{"formula": "intermediate in the aqueous cleavage of the Si-N bond of Si(SiH3)3-NHSiH3 (a cluster model of silicon-rich nitride) by acid hydrolysis with H3O⁺", "case": "3 further explicit waters, etchant at 1 mol/L, associative path; at this point: adduct", "xc": "B3LYP-D4/C-PCM", "Si-N distance (bond to the leaving group) [Å]": 2.112, "Si-O distance (new bond) [Å]": 2.057, "angle between the new bond and the bond to the leaving group [degrees]": 178}
{"formula": "Si(NH2)3-N(CH3)SiH3 + H2O (aq), TS3 of Si-N cleavage, SiCN cluster model", "case": "3 further explicit waters, in pure water, associative path; at this point: Si-O forms", "xc": "B3LYP-D4/C-PCM", "Si-N distance (bond to the leaving group) [Å]": 1.772, "magnitude of the imaginary frequency [cm-1]": 169, "Si-O distance (forming bond) [Å]": 2.483, "angle between the forming bond and the bond to the leaving group [degrees]": 171}
{"formula": "second intermediate in the aqueous cleavage of the Si-N bond of Si(NH2)F2-N(SiH3)2 (a cluster model of silicon nitride) by H3PO4 with H3O⁺", "case": "3 further explicit waters, etchant at 1 mol/L, its parts already together, associative path; at this point: adduct", "xc": "B3LYP-D4/C-PCM", "Si-N distance (bond to the leaving group) [Å]": 1.790}
{"formula": "first transition state for breaking the Si-N bond between Si(NH2)2(OH) and NHSiH3 in a SiN cluster model by F⁻ in aqueous solution", "case": "no further explicit waters, etchant at 1 mol/L, associative path; at this point: Si-F forms", "xc": "B3LYP-D4/C-PCM", "Si-N distance (bond to the leaving group) [Å]": 1.740, "magnitude of the imaginary frequency [cm-1]": 170, "Si-F distance (forming bond) [Å]": 2.320, "angle between the forming bond and the bond to the leaving group [degrees]": 80}
{"formula": "first intermediate in the aqueous cleavage of the Si-N bond of Si(OH)3-NHSi(OH)3 (a cluster model of silicon nitride) by HO2⁻ (keeping its O-O bond)", "case": "3 further explicit waters, etchant at 1 mol/L, associative path; at this point: adduct", "xc": "B3LYP-D4/C-PCM", "Si-N distance (bond to the leaving group) [Å]": 1.741}
{"formula": "third transition state of NH3-aided water attack on the silicon nitride model cluster Si(NH2)(OH)2-NHSiH3 in aqueous solution (Si–N cleavage pathway)", "case": "3 further explicit waters, etchant at 1 mol/L, associative path; at this point: H transfer", "xc": "B3LYP-D4/C-PCM", "Si-N distance (bond to the leaving group) [Å]": 1.891, "magnitude of the imaginary frequency [cm-1]": 951}
{"formula": "fifth intermediate in the aqueous cleavage of the Si-N bond of Si(NH2)2(OH)-NHSiH3 (a cluster model of silicon nitride) by acid hydrolysis with H3O⁺", "case": "4 further explicit waters, etchant at 1 mol/L, associative path; at this point: adduct", "xc": "B3LYP-D4/C-PCM", "Si-N distance (bond to the leaving group) [Å]": 1.990}
{"formula": "fourth transition state in the aqueous cleavage of the Si-N bond of SiF3-NHSi(NH2)3 (a cluster model of silicon nitride) by HF with H3O⁺", "case": "3 further explicit waters, etchant at 1 mol/L, its parts already together, associative path; at this point: H transfer", "xc": "B3LYP-D4/C-PCM", "Si-N distance (bond to the leaving group) [Å]": 2.025, "magnitude of the imaginary frequency [cm-1]": 375}